{"compound": "CdZn2S3", "space_group": "I-4m2", "method": "Stillinger-Weber (force field)", "bulk modulus [GPa]": 75}
{"compound": "Nb2BAs", "space_group": "P6_3/mmc", "method": "PBEsol", "bulk modulus [GPa]": 205}